First-principles data

Task: estimate the r²SCAN result for Ti3GeO (Cmcm).
Answer: phonon cutoff energy 64 meV

Task: estimate the r²SCAN result for AlAs3O9 (Cc).
Answer: elastic constant C44 38.5 GPa, elastic constant C55 49.4 GPa, elastic constant C66 59.1 GPa, elastic constant C15 -18.7 GPa, elastic constant C25 -2.8 GPa and elastic constant C35 0.6 GPa

Task: estimate the r²SCAN+U result for U2(C2O4)F6·2H2O (C2/c).
Answer: specific heat at constant volume at 298 K 0.461 J/g·K

Task: estimate the r²SCAN result for MgSn2O5 (Cmcm).
Answer: RMS atomic displacement (O, a axis, 298 K) 0.099 Å, √⟨u_b²⟩ of O at 298 K 0.075 Å and rms vibrational amplitude of oxygen in the c direction at 298 K 0.076 Å